a Si dangling bond (backed by two Si and one O) near the interface of Al2O3 on Si(001), 0.6 Å into the Si from interface 1, the upper (001) face of Si against Al2O3, total charge 0, reaction: Si• + H2O → Si-OH + H / HISS (remark: one path at one site in one model; the released atom ends up bonded, not free; an end point may not be fully relaxed; the path dips below its start; not checked against measurements) / energy difference between final and initial states, E_f − E_i: -0.54 eV
DB_Si (Ge2Si back-bond configuration) near the Si0.75Ge0.25(001)/SiO2/HfO2 interface (Si0.75Ge0.25 at the in-plane lattice constant of Si), 0.6 Å into the Si0.75Ge0.25 from interface 4, the lower (001) face of Si0.75Ge0.25 against SiO2, total charge 0, reaction: Si• + HCl → Si-Cl + H / HSE06 hybrid DFT (remark: one path at one site in one model; the released atom ends up bonded, not free; not checked against measurements) / energy difference between final and initial states, E_f − E_i: -0.34 eV
Si dangling-bond defect of the N_2O≡Si type near the interface of Si2N2O on Si(001), 3.5 Å into the amorphous Si2N2O from interface 1, total charge 0, reaction: Si• + HCl → Si-Cl + H / r2SCAN+rVV10 (remark: one path at one site in one model; an end point may not be fully relaxed; the path dips below its start; the products have a lower arrangement; not checked against measurements) / energy difference between final and initial states, E_f − E_i: 0.11 eV
O vacancy near the interface of SiO2 on the polar faces of 4H-SiC, 0.9 Å into the amorphous SiO2 from interface 1, the Si face, (0001), of 4H-SiC against SiO2, total charge 0, reaction: Si-Si + H2O → Si-OH + H-Si / r2SCAN+rVV10 (remark: one path at one site in one model; the bonds that change differ from those named; an end point may not be fully relaxed; not checked against measurements) / energy difference between final and initial states, E_f − E_i: -0.20 eV
oxygen vacancy (V_O) close to the interface between amorphous SiO2 and amorphous InGaZnO4 (model 2), 1.8 Å into the amorphous SiO2 from interface 1, total charge 0, reaction: Si-Si + NH3 → Si-NH2 + H-Si / RPBE (remark: one path at one site in one model; may include a change elsewhere in the stack; not checked against measurements) / energy difference between final and initial states, E_f − E_i: -1.20 eV
oxygen vacancy near the Si4O5N2/Si(001) interface, 0.8 Å into the amorphous Si4O5N2 from interface 1, total charge 0, reaction: among the atoms of Si-Si + H2, a step that breaks H-H and forms Si-H and Si-H / HISS (remark: one path at one site in one model; not checked against measurements) / energy difference between final and initial states, E_f − E_i: -2.50 eV
threefold-coordinated As with a dangling bond, bonded to one As, one Ga and one In, near the interface of Al2O3 on the As-terminated In0.5Ga0.5As(001) surface, 1.3 Å into the In0.5Ga0.5As from interface 1, the upper As-terminated (001) face of In0.5Ga0.5As against Al2O3, total charge 0, reaction: As-H + H2O → As-OH + H2 / RPBE (remark: one path at one site in one model; an end point may not be fully relaxed; the path dips below its end; not checked against measurements) / energy difference between final and initial states, E_f − E_i: 0.13 eV
N monovacancy near the interface of h-BN-capped monolayer MoS2, 1.8 Å into the h-BN from interface 1, total charge +2, reaction: H in the N vacancy → the vacancy + H on a nearby anion / r2SCAN+rVV10 (remark: one path at one site in one model; not checked against measurements) / energy difference between final and initial states, E_f − E_i: 0.71 eV
regular Si-O bond near the interface of HfO2/SiO2 on Si(001), 1.7 Å into the amorphous SiO2 from interface 1, the upper (001) face of Si against SiO2, total charge 0, reaction: among the atoms of Si-O + H2O, a step that breaks Hf-O and O-H and forms O-H and Si-O / RPBE (remark: one path at one site in one model; not checked against measurements) / energy difference between final and initial states, E_f − E_i: 2.33 eV
an O vacancy near the interface of amorphous HfO2 on amorphous InGa3Zn2O8, 5.5 Å into the amorphous HfO2 from interface 2, total charge 0, reaction: the O vacancy + H2 → 2 H on its cations / r2SCAN meta-GGA (remark: one path at one site in one model; the start was held apart, and is no minimum; the H2 is bound to the site; may include a change elsewhere in the stack; not checked against measurements) / energy difference between final and initial states, E_f − E_i: -2.13 eV
2Si+1Al-backed N dangling-bond trap near Si3N4 on polar-face Al0.25Ga0.75N, 1.2 Å into the amorphous Si3N4 from interface 1, the metal face, (0001), of Al0.25Ga0.75N against Si3N4, total charge +1, reaction: N-H + H on an anion → bare N + H2 / HSE06 hybrid DFT (remark: one path at one site in one model; an end point may not be fully relaxed; the end is hardly a minimum; a lower spin state wasn't relaxed; not checked against measurements) / energy difference between final and initial states, E_f − E_i: 4.94 eV
an As dangling bond (backed by two Ga and one Al) near the interface of Al2O3 on As-terminated GaAs(001), 1.0 Å into the GaAs from interface 2, the lower As-terminated (001) face of GaAs against Al2O3, total charge 0, reaction: As• + H2O → As-OH + H / HSE06 hybrid DFT (remark: one path at one site in one model; the released atom ends up bonded, not free; an end point may not be fully relaxed; the end is hardly a minimum; the path dips below its start; the reactants have a lower arrangement; the products have a lower arrangement; not checked against measurements) / energy difference between final and initial states, E_f − E_i: 1.10 eV
SiO2 on Si0.75Ge0.25(001) pseudomorphic to Si, Si dangling bond (backed by two Si and one Ge, a model of the Pb1 centre) near the interface, 1.0 Å into the Si0.75Ge0.25 from interface 1, total charge 0, reaction: Si• + HCl → Si-Cl + H / r2SCAN meta-GGA (remark: one path at one site in one model; not checked against measurements) / energy difference between final and initial states, E_f − E_i: 1.33 eV
a regular In-O bond near the interface of amorphous HfO2 on amorphous InGaZn4O7, 0.7 Å into the amorphous InGaZn4O7 from interface 2, total charge 0, reaction: among the atoms of In-O + HF, a step that breaks Ga-F, Zn-O, Zn-O, Zn-O, O-Hf, Hf-O, Hf-O and O-H and forms Zn-F, Zn-O, Zn-O, O-Hf, O-Hf, Hf-O, Hf-O and O-H / HISS (remark: one path at one site in one model; an end point may not be fully relaxed; may include a change elsewhere in the stack; not checked against measurements) / energy difference between final and initial states, E_f − E_i: 0.09 eV
Si dangling bond (backed by two O and one Ge) near the interface of SiO2 on Ge(001), 1.1 Å into the amorphous SiO2 from interface 2, total charge 0, reaction: Si-H → bare Si + H in a nearby bond / r2SCAN meta-GGA (remark: one path at one site in one model; the same calculation in HSE06 missed its lab check) / energy difference between final and initial states, E_f − E_i: 2.38 eV
trivalent silicon defect bonded to three oxygen atoms near the SiO2/Si(001) interface in model 2, 2.6 Å into the amorphous SiO2 from interface 1, total charge 0, reaction: among the atoms of Si• + HCl, a step that breaks H-Cl and Si-H and forms Si-H and Si-Cl / r2SCAN+rVV10 (remark: one path at one site in one model; not checked against measurements) / energy difference between final and initial states, E_f − E_i: 0.49 eV